Crystal, Symmetry, Case, Functional, Remark, Result
ruthenium monoaluminide (RuAl), Pm-3m, "isolated 2.95 nm thick (110) slab, 14 monolayers", RPBE on rescaled r2SCAN geometries, functionals differ widely on its moments, density of states at the Fermi level 0.875 states/(eV atom)
WSi2, I4/mmm, "randomly placed P atoms on Si sites, 12.2 per 100 lattice sites, or 18% of the Si sites", DFT (PBEsol), -, density of states at the Fermi level 0.23 states/(eV atom)
rhodium aluminide (RhAl), Pm-3m, "chemical (antisite) disorder, chemical long-range order 0.91 on a scale from 0 for random to 1 for ordered", LDA on PBEsol geometries, -, density of states at the Fermi level 0.35 states/(eV atom); energy per atom relative to the perfect crystal 0.120 eV atom⁻¹
molybdenum (Mo), Im-3m, "unsupported nanowire of diameter 1.18 nm with its axis along [111], made, 19 atoms per period", RPBE on rescaled r2SCAN geometries, -, density of states at the Fermi level 1.00 states/(eV atom)
copper (Cu), Fm-3m, "isolated 1.24 nm thick (111) slab, 6-atomic-layer slab, ordered H adsorption on the top side at a coverage of 9 × 10¹⁴ atoms/cm²", DFT (r2SCAN), -, electronic density of states D(EF) per atom of the conducting material 0.312 states/(eV atom)
titanium disilicide (TiSi2), Fddd, "isolated 1.07 nm thick (001) slab, 5-atomic-layer slab with an ordered overlayer of 5.1 H atoms per nm² adsorbed on its upper surface, axes chosen so that a < b < c", RPBE on rescaled r2SCAN geometries, -, electronic density of states D(EF) per atom of the conducting material 0.495 states/(eV atom)
iridium (Ir), Fm-3m, "isolated 4.04 nm thick (100) slab, 21 monolayers", RPBE on rescaled r2SCAN geometries, a lower magnetic state may have been missed, density of states at the Fermi level 1.00 states/(eV atom)